Simulation summary

formula, case, method, remark, result
amorphous Al2O3 film surface with an areal OH density of 7.2/nm², "reaction O-H* + Hf(MeCp)2Me(OMe) → O-Hf(MeCp)2(OMe)* + CH4 (Hf(MeCp)2Me(OMe) = methoxo(methyl)bis(methylcyclopentadienyl)hafnium), 2.22 nm² surface unit cell, gas-phase pressure of 10 Pa", transition-state theory on optB88-vdW//r²SCAN+rVV10, r2SCAN+rVV10 missed its lab check on sticking probabilities; includes a rearrangement of the surface; one patch of a glass that a learned potential made; the slab has a lower form, "base-10 logarithm of the per-site net rate in s⁻¹ at 150 °C, assuming no competing reactions 4.0; base-10 logarithm of the per-site net rate in s⁻¹ at 250 °C, assuming no competing reactions 2.8; base-10 logarithm of the per-site net rate in s⁻¹ at 350 °C, assuming no competing reactions 1.4; base-10 logarithm of the per-site net rate in s⁻¹ at 450 °C, assuming no competing reactions 0.5"
amorphous HfO2 film surface with an areal OH density of 6.7/nm², "reaction O-H* + SiMe3(NHSiMe3) → O-SiMe3* + SiMe3(NH2) (SiMe3(NHSiMe3) = hexamethyldisilazane), 1.19 nm² surface unit cell, gas-phase pressure of 10 Pa", transition-state theory on r²SCAN+rVV10, this method missed its lab check on sticking probabilities; a lower path may exist; one patch of a glass that a learned potential made, "base-10 logarithm of the per-site net rate in s⁻¹ at 150 °C, assuming no competing reactions -3.5; base-10 logarithm of the per-site net rate in s⁻¹ at 250 °C, assuming no competing reactions -3.5; base-10 logarithm of the per-site net rate in s⁻¹ at 350 °C, assuming no competing reactions -3.5; base-10 logarithm of the per-site net rate in s⁻¹ at 450 °C, assuming no competing reactions -3.5"
clean (100) surface of TiN, "reaction Ru(tmm)(CO)3 → Ru(tmm)(CO)2* + CO* (Ru(tmm)(CO)3 = tricarbonyl(trimethylenemethane)ruthenium) at a full inhibitor layer of hexanethiol (bound by HexSH → C6H13S* + ½ H2; 5.6 per nm²), 1.78 nm² surface unit cell, gas-phase pressure of 10 Pa", transition-state theory on r²SCAN+rVV10, "not checked against measurements; from a constrained structure, not a true saddle; its electronic state is in doubt; other bonds change too; the final products' energy is unknown; with estimated vibrations", "base-10 logarithm of the per-site net rate in s⁻¹ at 150 °C, assuming no competing reactions -84.8; base-10 logarithm of the per-site net rate in s⁻¹ at 250 °C, assuming no competing reactions -69.1; base-10 logarithm of the per-site net rate in s⁻¹ at 350 °C, assuming no competing reactions -58.4"
amorphous SiO2 with 4.1 OH per nm², "reaction [C2H2N3]* + Ru(EtCp)2 → EtCp* + [C2H2N3]Ru(EtCp) (Ru(EtCp)2 = bis(ethylcyclopentadienyl)ruthenium) at a full inhibitor layer of 1,2,4-triazole (bound by triazole + OH* → C2H2N3* + H2O; 3.4 per nm²), 1.45 nm² cell, gas at 10 Pa", transition-state theory on HSE06-D3(BJ)//r²SCAN+rVV10, "not checked against measurements; a higher saddle may lie on the way; from a constrained structure, not a true saddle; one patch of a glass that a learned potential made; the by-product is still bonded; the slab has a lower form; with estimated vibrations", "base-10 logarithm of the per-site net rate in s⁻¹ at 150 °C, assuming no competing reactions -35.1; base-10 logarithm of the per-site net rate in s⁻¹ at 250 °C, assuming no competing reactions -29.0; base-10 logarithm of the per-site net rate in s⁻¹ at 350 °C, assuming no competing reactions -24.9"
amorphous Si3N4 with 4.3 NH2 and 4.3 NH per nm², "reaction NMe3 → C3H9N* (in which the surface's N-Si bond parts; NMe3 = trimethylamine), 1.16 nm² cell, gas at 10 Pa", transition-state theory on rev-vdW-DF2//r²SCAN+rVV10, "this method missed its lab check on sticking probabilities; its edge-sharing tetrahedra may be unusually reactive; one patch of a glass that a learned potential made; other bonds change too; the product can fall back, so it assumes a further step that takes 1 s; the slab has a lower form", "base-10 logarithm of the per-site net rate in s⁻¹ at 150 °C, assuming no competing reactions -10.7; base-10 logarithm of the per-site net rate in s⁻¹ at 250 °C, assuming no competing reactions -10.9; base-10 logarithm of the per-site net rate in s⁻¹ at 350 °C, assuming no competing reactions -11.3; base-10 logarithm of the per-site net rate in s⁻¹ at 450 °C, assuming no competing reactions -11.6"
bare Cu(111) surface, "reaction RuO4 → RuO3* + O* at a full inhibitor layer of butanethiol (bound by BuSH → C4H9S* + ½ H2; 6.1 per nm²), 1.48 nm² surface unit cell, gas-phase pressure of 10 Pa", transition-state theory on rev-vdW-DF2//r²SCAN+rVV10, "not checked against measurements; from a constrained structure, not a true saddle; includes a rearrangement of the surface; the adsorbed precursor is ionized, so this holds only at about one per cell; the inhibitors move aside, over an unknown barrier; the top may be a constrained point on the way into the layer; with estimated vibrations", "base-10 logarithm of the per-site net rate in s⁻¹ at 150 °C, assuming no competing reactions -8.9; base-10 logarithm of the per-site net rate in s⁻¹ at 250 °C, assuming no competing reactions -7.0; base-10 logarithm of the per-site net rate in s⁻¹ at 350 °C, assuming no competing reactions -5.7"
bare W(110) surface, "reaction MoF6 → MoF5* + F* at a full inhibitor layer of bis(dimethylamino)dimethylsilane (bound by SiMe2(NMe2)2 → SiC4H12N* + C2H6N*; 1.3 per nm²), less one molecule per cell,, 1.48 nm² surface unit cell, gas-phase pressure of 10 Pa", transition-state theory on rev-vdW-DF2//r²SCAN+rVV10, "not checked against measurements; from a constrained structure, not a true saddle; with estimated vibrations", "base-10 logarithm of the per-site net rate in s⁻¹ at 250 °C, assuming no competing reactions 4.2; base-10 logarithm of the per-site net rate in s⁻¹ at 400 °C, assuming no competing reactions 4.1; base-10 logarithm of the per-site net rate in s⁻¹ at 550 °C, assuming no competing reactions 4.1"
hydroxylated m-ZrO2(-111) surface (4.5 bridging OH/nm²), "reaction C2H3O2* + H2 → AcOH + H* at a full inhibitor layer of acetic acid (bound by AcOH + OH* → C2H3O2* + H2O; 4.5 per nm²), 1.33 nm² surface unit cell, gas-phase pressure of 10 Pa", transition-state theory on ωB97M-V//r²SCAN+rVV10, r2SCAN+rVV10 missed its lab check on layers' densities and losses; an unconfirmed saddle; the loss may only thin the layer; with estimated vibrations, "base-10 logarithm of the per-site net rate in s⁻¹ at 150 °C, assuming no competing reactions -20.8; base-10 logarithm of the per-site net rate in s⁻¹ at 250 °C, assuming no competing reactions -15.4; base-10 logarithm of the per-site net rate in s⁻¹ at 350 °C, assuming no competing reactions -11.7; base-10 logarithm of the per-site net rate in s⁻¹ at 450 °C, assuming no competing reactions -9.0"
bare Ru(0001), "reaction RuCpEt(CO)2 → C9H9O2Ru* + H* (by C-H scission; RuCpEt(CO)2 = dicarbonyl(cyclopentadienyl)(ethyl)ruthenium) at a full inhibitor layer of acetylacetone (enol) (bound by Hacac → C5H7O2* + ½ H2; 2.5 per nm²), less one molecule per cell,, 1.57 nm² cell, gas at 10 Pa", transition-state theory on r²SCAN+rVV10, not checked against measurements; assumes that the H is carried off; with estimated vibrations, "base-10 logarithm of the per-site net rate in s⁻¹ at 150 °C, assuming no competing reactions 4.2; base-10 logarithm of the per-site net rate in s⁻¹ at 250 °C, assuming no competing reactions 4.2; base-10 logarithm of the per-site net rate in s⁻¹ at 350 °C, assuming no competing reactions 4.1"
amorphous Ta2O5 film surface with an areal OH density of 4.7/nm², "reaction C4H10O3P* + H2O → BuPO3H2 + OH* at a full inhibitor layer of butylphosphonic acid (bound by BuPO3H2 + OH* → PC4H10O3* + H2O; 4.7 per nm²), 1.27 nm² surface unit cell, gas-phase pressure of 10 Pa", transition-state theory on HSE06-D3(BJ)//r²SCAN+rVV10, r2SCAN+rVV10 missed its lab check on layers' densities and losses; a higher saddle may lie on the way; no saddle was found; one patch of a glass that a learned potential made; the barrier from the intact adsorbed state is unknown; the loss may only thin the layer; the reference surface relaxed to a lower form; the slab has a lower form, "base-10 logarithm of the per-site net rate in s⁻¹ at 150 °C, assuming no competing reactions -9.3; base-10 logarithm of the per-site net rate in s⁻¹ at 250 °C, assuming no competing reactions -5.7; base-10 logarithm of the per-site net rate in s⁻¹ at 350 °C, assuming no competing reactions -3.3; base-10 logarithm of the per-site net rate in s⁻¹ at 450 °C, assuming no competing reactions -1.5"